DD-RSH-CAM predicts that the Cl_C defect in B4C (space group Cm) (on the 2a site with 4 B neighbours at a mean 1.56 Å) has a ZPL of the conduction-band-to-defect transition (initial charge state +3) of 2.11 eV, a relaxation energy E_rel (electron capture, initial charge +3) of 0.20 eV, a mean energy of the phonons coupled to electron capture by a center of charge +3 of 80 meV, a Huang–Rhys factor (lower bound) for electron capture in the +3 charge state of 2.5, a classical NMP barrier (e⁻ capture, initial charge state +3) of 4.64 eV and a photoluminescence peak energy for radiative recombination of a conduction-band electron with the defect in charge state +3 of 1.91 eV. r2SCAN with HSE06 band edges + a polaron self-interaction correction gives the Ba_Hf defect in HfZrO4 (space group Cmmm) a ZPL of the conduction-band-to-defect transition (initial charge state -1) of 4.28 eV, a relaxation energy E_rel (electron capture, initial charge -1) of 1.37 eV, a mean energy of the phonons coupled to electron capture by a center of charge -1 of 54 meV, a Huang–Rhys factor (lower bound) for electron capture in the -1 charge state of 25.2, a classical NMP barrier (e⁻ capture, initial charge state -1) of 1.55 eV and an emission bandwidth at 300 K for electron capture by a center of charge -1 of 0.73 eV. r2SCAN with HSE06 band edges predicts that Fe on Zr's site in ZrO2 (space group P42/nmc) (remark: this method missed its lab check on levels) has a 0–0 transition energy for hole capture starting from charge state -2 of 3.83 eV, a relaxation energy for hole capture in charge state -2 of 0.91 eV, an average phonon energy for hole capture in charge state -2 of 62 meV, a Huang–Rhys factor S (lower bound, hole capture, q = -2) of 14.5, a classical barrier for nonradiative hole capture in charge state -2 of 2.35 eV and a full width at half maximum of the emission band at 300 K for hole capture at charge -2 of 0.61 eV. DD-RSH-CAM predicts that the Ba_Zn defect in inverse spinel Zn2SnO4 (space group P4_122) (on the 4c site with 4 O neighbours at a mean 1.99 Å) has a ZPL of the conduction-band-to-defect transition (initial charge state +1) of 3.57 eV, a relaxation energy E_rel (electron capture, initial charge +1) of 1.04 eV, a mean energy of the phonons coupled to electron capture by a center of charge +1 of 58 meV, a Huang–Rhys factor (lower bound) for electron capture in the +1 charge state of 17.9, a classical NMP barrier (e⁻ capture, initial charge state +1) of 1.54 eV and a photoluminescence peak energy for radiative recombination of a conduction-band electron with the defect in charge state +1 of 2.53 eV.